Computed values

LDA predicts that Ag3TiF7 in Cm has a calculated Eg of 1.06 eV.
r2SCAN gives Pb4Ge7C5 in Pm (at 10 GPa) a calculated Eg of 0.00 eV.
HSE06+D3 gives CBrN in Pmmn a conduction-band effective mass of 0.67 m_e.
HSE06 predicts that MgGe3S2Se2 in R-3m has a calculated Eg (direct) of 0.779 eV and a harmonic mean of the directional hole effective masses of 0.172 m_e.